First-principles data

We ran DFT-HSE06 on Sr3HgBr8 (space group R-3m) and found that its theoretical band gap is 2.8 eV. When Al1 Ga1 Ge1 Mg1 (space group Pm) is calculated with DFT-r2SCAN, the theoretical band gap is 0.0 eV. When C$_{12}$H$_{9}$BrClN$_{3}$O$_{3}$ (space group Cc) is calculated with r²SCAN+rVV10, the electron eff. mass (7° off the (100) normal) is 8.0 m_0 and the electron effective mass m$_{e}$* at 7° from c is 16 m_0. When AlTi2V2S8 (space group Imm2) is calculated with DFT-r2SCAN, the aluminum electric field gradient (V$_{zz}$) is 0.53 ×10²¹ V/m², the EFG asymmetry (Al) is 0.91, the magnitude of e²qQ/h at the Al site is 1.89 MHz, the maximum aluminum nuclear quadrupole resonance (NQR) frequency is 0.506 MHz, the titanium electric field gradient (V$_{zz}$) is -2.05 ×10²¹ V/m² and the EFG asymmetry (Ti) is 0.41. When Cs2 O4 Os1 Rb1 (space group C2) is calculated with DFT-r2SCAN, the m$_{e}$* at 5° from a is 1.4 m_0, the electron effective mass at 5° from the normal to the ab plane is 2.9 m_0 and the m$_{e}$* along b is 3.8 m_0. When Cu1 F4 Sr1 (space group I4$_{1}$/a) is calculated with r²SCAN shifted to the HSE06 gap, the static index of refraction (electronic only) is 1.47, the electronic contribution to the dielectric constant is 2.15, the refractive index at a wavelength of 589 nm is 1.47, the birefringence Δn at long wavelengths is 0.040, the birefringence at 589 nm is 0.043 and the Abbe no. is 83. When TiIr (space group Cmmm) is calculated with DFT-r2SCAN, the formation energy is -1.0 eV/atom. When Ba7 Ca2 (space group P$\bar{3}$1m) is calculated with DFT-r2SCAN, the bulk modulus is 9 GPa. When potassium hexachlorotungstate(IV) (K$_{2}$WCl$_{6}$) (space group C2/m) is calculated with r²SCAN+U+rVV10, the theoretical band gap is 1.6 eV. We ran r²SCAN+rVV10 on Cl8 Li2 Np1 Pb1 (space group P$\bar{1}$) and found that its net magnetization is 0.2 μ_B/atom. When Ag4 Mg2 Sr1 (space group I4/mmm) is calculated with DFT-r2SCAN, the number of electrons in occupied 4d states per Ag atom is 9.9 and the DOS-weighted average of E − E$_{F}$ over occupied Ag 4d states is -5.07 eV. When Ag1 Au2 Cu2 Pd2 (space group C2/m) is calculated with DFT-r2SCAN, the interband part of Im ε(ω) at a photon energy of 0.5 eV is 81, the interband part of Im ε(ω) at a photon energy of 0.75 eV is 34, the interband part of Im ε(ω) at a photon energy of 1 eV is 21, the interband part of Im ε(ω) at a photon energy of 1.25 eV is 19, the interband part of Im ε(ω) at a photon energy of 1.5 eV is 18 and the interband part of Im ε(ω) at a photon energy of 2 eV is 14.